Simulation summary

| formula | symmetry | system | theory | calculated band gap Eg [eV] |
|---|---|---|---|---|
| LaPdPb2Si | I4mm | - | rev-vdW-DF2 | 0.00 |
| AcZn2PN4 | I-42m | +1.5% biaxial strain in the (100) plane | r²SCAN | 1.74 |
| Sr2IrGaN | P4/mmm | - | HSE06 | 0.00 |
| KNaRbSb | F-43m | - | HSE06 | 0.50 |
| calcium disulfide (CaS2) | Immm | - | r²SCAN | 0.49 |
| SrCaCdTeO6 | Cm | - | HSE06 | 3.50 |
| caesium selenide (Cs2Se) | Fm-3m | - | r²SCAN | 2.15 |
| BeMg3S4 | I-42m | - | r²SCAN | 3.99 |
| Hg3Ga3TeSe2I3 | P31m | - | HSE06+D3 | 1.53 |
| B2NP | Pmc21 | (001) in-plane biaxial strain of +1.2% | HSE06 | 1.93 |
| Hg6SSe4Te | P3m1 | - | HSE06 | 0.00 |
| F6TlV | R-3m | at the lattice parameters of TlTaF6 | PBEsol | 2.69 |
| CdHgSe4Zn2 | P-42m | +3% shear, axes [110] and [001] | HSE06 | 1.26 |
| O6Pd2Zr | P-31m | - | PBEsol+DMFT | 2.10 |
| Ti3CN2 | P-3m1 | - | HSE06 | 0.00 |
| InTe2Y | Cm | - | PBEsol | 0.00 |